First-principles data

| compound | space group | system | functional | typical d_NN(Mg–Mg) [Å] | typical distance d(Mg–Ti) to the closest Ti atom [Å] | typical distance d(Mg–Si) to the closest Si atom [Å] | typical d_NN(Ti–Ti) [Å] | typical distance d(Ti–Si) to the closest Si atom [Å] | typical d_NN(Si–Si) [Å] |
|---|---|---|---|---|---|---|---|---|---|
| Si2 Ti1 | Fddd | Mg randomly substituted for Ti, 6.2 defects per 100 lattice sites, i.e. 19% of the Ti sublattice | DFT-PBEsol | 4.24 | 3.17 | 2.61 | 3.19 | 2.53 | 2.50 |